Simulation summary

Crystal, Space group, Case, Theory, Remark, Result
CuNiIrS4, Imma, "Mn substituting for Ni, 1 in 4", r2SCAN meta-GGA, doubtful: the cell isn't fully relaxed, density of states within about 0.4 eV of the Fermi level 0.429 states/eV per atom; spin polarisation near the Fermi level 19.66 %; net spin moment of the cell 3.256 μB; largest spin moment on one atom 3.266 μB
δ-Pd2Al3, P-3m1, "germanium substitutional on palladium (Ge_Pd), 5.56% Ge doping", rev-vdW-DF2, -, density of states within about 0.4 eV of the Fermi level 0.221 states/eV per atom
ordered TiTa0.25Nb0.75C2, C2/m, "neutral tantalum-on-titanium antisite defect (Ta_Ti) (site 1 of 2), 48-site supercell", r2SCAN meta-GGA, -, density of states within about 0.4 eV of the Fermi level 0.300 states/eV per atom
HfNb7C6Si2, P3m1, "phosphorus substitutional on carbon (P_C) (site 2 of 6), 16.7% P doping", HSE06 hybrid DFT, -, density of states within about 0.4 eV of the Fermi level 0.330 states/eV per atom
Mg4LaZn, Pmma, "neutral magnesium-on-zinc antisite defect (Mg_Zn), 24-site supercell", HSE06 hybrid DFT, -, density of states within about 0.4 eV of the Fermi level 0.446 states/eV per atom
SrLa2Bi9, P4/mmm, "neutral bismuth vacancy (V_Bi) (site 3 of 4), 24-site supercell", GGA-PBEsol, -, density of states within about 0.4 eV of the Fermi level 0.572 states/eV per atom
ZrV2B2, I4/mmm, "molybdenum substitutional on vanadium (Mo_V), 1/10 substitution", N12, -, density of states within about 0.4 eV of the Fermi level 0.489 states/eV per atom
Zr2Sn, I4/mcm, -, BLYP, -, density of states within about 0.4 eV of the Fermi level 0.662 states/eV per atom
Ag2Sn3GeTe6, P-1, -, SOGGA, -, density of states within about 0.4 eV of the Fermi level 0.359 states/eV per atom
Ni6PtGe4, P3m1, "indium substitutional on germanium (In_Ge) (site 1 of 4), 1/12 substitution", r2SCAN meta-GGA, -, density of states within about 0.4 eV of the Fermi level 0.531 states/eV per atom
Nb3MoAl2C2, P3m1, "chromium substitutional on niobium (Cr_Nb) (site 1 of 3), 1/12 substitution", r2SCAN meta-GGA, -, density of states within about 0.4 eV of the Fermi level 0.419 states/eV per atom
ordered Sn0.25Ge0.75, I-42d, "neutral hydrogen interstitial (H_i), 32-site supercell", r2SCAN meta-GGA, -, density of states within about 0.4 eV of the Fermi level 0.142 states/eV per atom